{"compound": "hexagonal-diamond Ge", "space_group": "P63/mmc", "system": "(11-20) surface, 6.1 Å film, hydrogen-capped", "method": "HSE06", "theoretical VBM–CBM gap [eV]": 2.6}
{"compound": "Al3AsSb2", "space_group": "Imm2", "system": "(010) surface, 12.7 Å film", "method": "PBEsol", "electron affinity χ [eV]": 4.3}
{"compound": "ScGaN2", "space_group": "R-3m", "method": "PET-OMAD-S+D3(BJ) (machine-learned potential)", "formation energy from the elements [eV/atom]": -1.2}
{"compound": "CCoO3", "space_group": "R-3c", "system": "substitutional Cd impurity at the Co site, 1 in 8", "method": "r2SCAN", "remark": "not the ground state", "total spin magnetic moment of the cell [Bohr magnetons]": 21, "maximum site-projected spin moment [Bohr magnetons]": 2.719}